Simulation summary

Within GGA-PBEsol, Y substituting for La in LaTiNO2 [I212121] (1 in 6) is found to have an energy of substitution of 0.23 eV.

A 2D sheet of SnGeSe2 [#26] (1-layer slab) was studied in PET-OMat-S (machine-learned potential) (remark: doubtful: it includes the strain energy of another functional's geometry), where its formation enthalpy equals -0.30 eV per atom.

Within GGA-PBE, the point defect Se_P (next to 6 Nb) in TaNb5As3P3 [#5] (on 1 of 9 sublattice sites) (remark: doubtful: it includes the strain energy of another functional's geometry) is found to have an energy of substitution of 0.55 eV.

Within MS2, Ag9Ga2Sn [#164] (remark: doubtful: it includes the strain energy of another functional's geometry) is found to have a formation enthalpy of -0.03 eV per atom.

Measurements on Pd (fcc, Fm-3m) find a mean surface energy of 2.1 J/m². Within EAM (force field), fcc palladium(111) surface (film thickness 13.4 Å) is found to have a surface energy of 1.22 J/m².

Within AM05, the (010) surface of WMoSi4 [Cmmm] (3.9 Å film) is found to have a work function of 4.39 eV.

Within GGA-PBEsol, CoNiAl2(110) surface [#123] (film thickness 6.0 Å) is found to have a surface energy of 2.09 J/m².

Within GGA-PBEsol, TiNbRu2 [Fm-3m] is found to have an electronic DOS in a window of about ±0.4 eV centered on the Fermi energy of 0.810 states/eV per atom.

The point defect H_i (q = 0) in In3GaAl2As6 [#156] (36-atom simulation cell, with respect to the elemental phases) was studied in GGA-PBEsol, where its defect formation enthalpy ΔHf equals 1.27 eV.

LuYIr6B4 [#191] was studied in GGA-PBE, where its lattice parameter a equals 5.423 Å, its unit cell dimension c equals 6.344 Å, its ρ_calc equals 15.01 g/cc, its average nearest-neighbor distance ⟨dNN⟩ equals 2.376 Å and its B–neighbour distance averaged over the 6 closest atoms equals 2.229 Å.

TiSnS2Se2 [#10] was studied in PBE+D3(BJ), where its mean interlayer d-spacing equals 5.693 Å.

Sb substituting for Si (site 2 of 5) in SiC [P3m1] (1 in 20) was studied in GGA-PBEsol, where its lattice parameter a equals 3.109 Å, its unit cell dimension c equals 12.70 Å, its mean dopant–neighbour distance over the 4 closest atoms equals 2.058 Å and its atomic volume change ΔΩ/Ω0 equals 2.116 %.